DFT results

## two-atom system of uncharged Sn and Hf in free space, lowest electronic state found, head-on collision, by centre-of-mass energy
scalar-relativistic ωB97M-V results
remark: not checked against measurements; lacks spin-orbit coupling, which matters here
distance of closest approach (at 1 eV): 2.091 Å
distance of closest approach (at 3 eV): 1.982 Å
distance of closest approach (at 10 eV): 1.778 Å
distance of closest approach (at 30 eV): 1.533 Å
distance of closest approach (at 100 eV): 1.240 Å

## two-atom system of uncharged V and Ba in free space, lowest electronic state found, head-on collision, by centre-of-mass energy
scalar-relativistic CCSD(T) results
remark: not checked against measurements
distance of closest approach (at 100 eV): 1.125 Å
distance of closest approach (at 1000 eV): 0.616 Å
distance of closest approach (at 3000 eV): 0.4385 Å

## two-atom system of uncharged Pd and Cs in free space, lowest electronic state found, head-on collision, by centre-of-mass energy
scalar-relativistic r2SCAN results
remark: not checked against measurements
distance of closest approach (at 1 eV): 1.959 Å
distance of closest approach (at 3 eV): 1.867 Å
distance of closest approach (at 10 eV): 1.692 Å
distance of closest approach (at 30 eV): 1.480 Å
distance of closest approach (at 100 eV): 1.220 Å
distance of closest approach (at 300 eV): 0.984 Å

## two-atom system of uncharged Mo and Pb in free space, lowest electronic state found, head-on collision, by centre-of-mass energy
scalar-relativistic Hartree-Fock results
remark: not checked against measurements; lacks spin-orbit coupling, which matters here
distance of closest approach (at 1 eV): 2.427 Å
distance of closest approach (at 3 eV): 2.188 Å
distance of closest approach (at 10 eV): 1.888 Å
distance of closest approach (at 30 eV): 1.602 Å
distance of closest approach (at 100 eV): 1.277 Å

## two-atom system of uncharged Sc and Kr in free space, lowest electronic state found, head-on collision, by centre-of-mass energy
scalar-relativistic CCSD(T) results
remark: not checked against measurements
distance of closest approach (at 1 eV): 2.425 Å
distance of closest approach (at 3 eV): 2.083 Å
distance of closest approach (at 10 eV): 1.735 Å
distance of closest approach (at 30 eV): 1.418 Å
distance of closest approach (at 100 eV): 1.081 Å
distance of closest approach (at 300 eV): 0.809 Å

## two-atom system of uncharged Mn and Cd in free space, lowest electronic state found, head-on collision, by centre-of-mass energy
scalar-relativistic LDA results
remark: not checked against measurements
distance of closest approach (at 1000 eV): 0.606 Å
distance of closest approach (at 3000 eV): 0.4281 Å

## two-atom system of uncharged Na and Sn in free space, lowest electronic state found, head-on collision, by centre-of-mass energy
scalar-relativistic ωB97M-V results
remark: not checked against measurements
distance of closest approach (at 1 eV): 2.075 Å
distance of closest approach (at 3 eV): 1.881 Å
distance of closest approach (at 10 eV): 1.569 Å
distance of closest approach (at 30 eV): 1.274 Å
distance of closest approach (at 100 eV): 0.995 Å
distance of closest approach (at 300 eV): 0.749 Å

## two-atom system of uncharged P and Pb in free space, lowest electronic state found, head-on collision, by centre-of-mass energy
scalar-relativistic PBE0 results
remark: not checked against measurements
distance of closest approach (at 300 eV): 0.845 Å
distance of closest approach (at 1000 eV): 0.603 Å
distance of closest approach (at 3000 eV): 0.420 Å

## two-atom system of uncharged S and Pb in free space, lowest electronic state found, head-on collision, by centre-of-mass energy
scalar-relativistic ωB97M-V results
remark: not checked against measurements
distance of closest approach (at 300 eV): 0.855 Å
distance of closest approach (at 1000 eV): 0.614 Å
distance of closest approach (at 3000 eV): 0.428 Å

## two-atom system of uncharged Os and Pt in free space, lowest electronic state found, head-on collision, by centre-of-mass energy
scalar-relativistic CCSD(T) results
remark: not checked against measurements; lacks spin-orbit coupling, which matters here
distance of closest approach (at 3 eV): 1.797 Å
distance of closest approach (at 10 eV): 1.650 Å
distance of closest approach (at 30 eV): 1.463 Å
distance of closest approach (at 100 eV): 1.230 Å
distance of closest approach (at 300 eV): 1.008 Å

## two-atom system of uncharged Ti and Bi in free space, lowest electronic state found, head-on collision, by centre-of-mass energy
scalar-relativistic MP2 results
remark: not checked against measurements; lacks spin-orbit coupling, which matters here
distance of closest approach (at 1 eV): 2.068 Å
distance of closest approach (at 3 eV): 1.907 Å
distance of closest approach (at 10 eV): 1.732 Å
distance of closest approach (at 30 eV): 1.477 Å
distance of closest approach (at 100 eV): 1.176 Å

## two-atom system of uncharged Si and Sn in free space, lowest electronic state found, head-on collision, by centre-of-mass energy
scalar-relativistic CCSD(T) results
remark: not checked against measurements
distance of closest approach (at 1 eV): 1.846 Å
distance of closest approach (at 3 eV): 1.743 Å
distance of closest approach (at 10 eV): 1.552 Å
distance of closest approach (at 30 eV): 1.307 Å
distance of closest approach (at 100 eV): 1.021 Å
distance of closest approach (at 300 eV): 0.791 Å